Simulation summary

At the r2SCAN+SOC level, B2Ir3Y (P6/mmm) shows a density of states within about 0.2 eV of the Fermi level of 0.318 states/eV per atom.

According to r²SCAN, BaFNiP (P4/nmm) ((001) biaxial strain, ε = -0.8%) has a volume of 18.6 Å³/atom.